{"compound": "HfZr4N5", "space_group": "I4/m", "system": "neutral N interstitial, 30-atom cell, from the pure elements", "method": "SCAN", "remark": "doubtful: it includes the strain energy of another functional's geometry", "energy of formation [eV]": 2.23}
{"compound": "zincblende ZnTe", "system": "neutral Zn vacancy, in the tellurium-rich limit, using a cell of 32 atoms", "method": "r2SCAN meta-GGA", "energy of formation [eV]": 1.27}
{"compound": "CaMg2", "space_group": "P63/mmc", "system": "neutral Mg vacancy (12-fold site), 36-atom cell, Mg-rich", "method": "r²SCAN+D4", "remark": "doubtful: it includes the strain energy of another functional's geometry", "energy of formation [eV]": 1.08}
{"compound": "NbWMoSi6", "space_group": "I4mm, tetragonal", "system": "neutral Mo-on-W antisite, 36-atom host supercell, chemical potentials taken from the elemental phases", "method": "GGA-PBE", "energy of formation [eV]": -0.43}
{"compound": "PbSi4C5", "space_group": "I-4, tetragonal", "system": "neutral Si vacancy, 30-atom host supercell, chemical potentials taken from the elemental phases", "method": "GGA-PBEsol", "energy of formation [eV]": 8.00}
{"compound": "ordered In0.5Ga0.5Se", "space_group": "R3m, rhombohedral", "system": "neutral In interstitial, -1.6% biaxial strain in the (0001) plane of the ordered structure, 28-atom supercell, referenced to the pure elements", "method": "PBE+D3(BJ)", "energy of formation [eV]": 2.14}
{"compound": "ordered MgSn0.5Ge0.5O3", "space_group": "R3, rhombohedral", "system": "neutral Sn-on-Ge antisite, 40-atom host supercell, chemical potentials taken from the elemental phases", "method": "GGA-PBEsol", "energy of formation [eV]": 0.48}
{"compound": "KInSn", "space_group": "F-43m, cubic", "system": "neutral Sn vacancy, 24-atom host supercell, chemical potentials taken from the elemental phases", "method": "GGA-PBE", "energy of formation [eV]": -0.16}
{"compound": "AgCu7O4", "space_group": "R-3m", "system": "neutral Cu vacancy (site 2 of 3), 24-atom cell, from the pure elements", "method": "GGA-PBEsol", "energy of formation [eV]": 0.60}
{"compound": "Ba2BiTaO6", "space_group": "I4/m, tetragonal", "system": "neutral Ba vacancy, 30-atom host supercell, chemical potentials taken from the elemental phases", "method": "BLYP", "remark": "doubtful: it includes the strain energy of another functional's geometry", "energy of formation [eV]": 7.46}
{"compound": "Sc4Ir7Si6", "space_group": "Im-3m", "system": "neutral N interstitial, 34-atom cell, from the pure elements", "method": "r2SCAN meta-GGA", "energy of formation [eV]": 0.83}
{"compound": "SiGe", "space_group": "P1", "system": "neutral Ge vacancy (site 2 of 5), 30-atom cell, Ge-rich", "method": "r2SCAN meta-GGA", "remark": "doubtful: a label or description may not fit the structure that was computed", "energy of formation [eV]": 3.30}
{"compound": "Ta6CN2", "space_group": "P312, trigonal", "system": "neutral N vacancy (site 1 of 2), 27-atom host supercell, chemical potentials taken from the elemental phases", "method": "vdW-DF", "remark": "doubtful: it includes the strain energy of another functional's geometry", "energy of formation [eV]": 3.82}
{"compound": "Mn3Co2Ni7", "space_group": "P2/m", "system": "neutral Ni vacancy (site 2 of 5), 24-atom cell, from the pure elements", "method": "GGA-PBEsol", "energy of formation [eV]": 2.24}
{"compound": "ZrTe2", "space_group": "P-3m1, trigonal", "system": "neutral Cu interstitial, in the zirconium-rich limit, using a cell of 27 atoms", "method": "PET-OMAD-S (machine-learned potential)", "remark": "doubtful: it includes the strain energy of another functional's geometry", "energy of formation [eV]": 0.18}
{"compound": "ordered Na0.5Li0.5YSe2", "space_group": "C2/m, monoclinic", "system": "neutral Y interstitial, 32-atom host supercell, chemical potentials taken from the elemental phases", "method": "AM05", "remark": "doubtful: it includes the strain energy of another functional's geometry", "energy of formation [eV]": -0.09}
{"compound": "EuGe2-type CaSi2", "space_group": "P-3m1, trigonal", "system": "neutral C interstitial, in the calcium-rich limit, using a cell of 27 atoms", "method": "r2SCAN meta-GGA", "remark": "doubtful: it includes the strain energy of another functional's geometry", "energy of formation [eV]": 2.02}
{"compound": "TiTaCN", "space_group": "R3m", "system": "neutral N vacancy, 28-atom cell, from the pure elements", "method": "PET-OMAD-S (machine-learned potential)", "energy of formation [eV]": 2.33}
{"compound": "ordered Ge0.5Sn0.5O2", "space_group": "Cmmm, orthorhombic", "system": "neutral Ge-on-Sn antisite, 24-atom host supercell, chemical potentials taken from the elemental phases", "method": "DFT-LDA", "energy of formation [eV]": -0.23}
{"compound": "ZrTi2H3", "space_group": "Ama2", "system": "neutral Ti-on-Zr antisite, 24-atom cell, from the pure elements", "method": "DFT-LDA", "remark": "doubtful: it includes the strain energy of another functional's geometry", "energy of formation [eV]": 0.37}
{"compound": "HfTa2Nb3N6", "space_group": "Pm, monoclinic", "system": "neutral N vacancy (next to 3 Nb and 3 Ta), 24-atom host supercell, chemical potentials taken from the elemental phases", "method": "r2SCAN meta-GGA", "remark": "doubtful: it includes the strain energy of another functional's geometry", "energy of formation [eV]": 2.86}
{"compound": "zincblende GaP", "system": "neutral Ga-on-P antisite, in the gallium-rich limit, using a cell of 32 atoms", "method": "r²SCAN+D3(BJ)", "remark": "doubtful: it includes the strain energy of another functional's geometry", "energy of formation [eV]": 2.12}
{"compound": "ZnSiN2", "space_group": "R3m, rhombohedral", "system": "neutral O interstitial, 28-atom host supercell, chemical potentials taken from the elemental phases", "method": "PBEsol+D3", "remark": "doubtful: it includes the strain energy of another functional's geometry", "energy of formation [eV]": 0.00}
{"compound": "alpha-TiCl3", "system": "neutral H interstitial, in the titanium-rich limit, using a cell of 32 atoms", "method": "DFT-LDA", "remark": "doubtful: it includes the strain energy of another functional's geometry", "energy of formation [eV]": 0.27}